Simulation summary

compound, symmetry, functional, remark, mixing energy relative to V2Co and Zr2Co in the I4/mcm structure [meV per atom]
Co2V3Zr, "Fmm2, #42", MACE-MPA-0 (machine-learned potential), doubtful: the cell and its end members may not have kept one structure, 72.23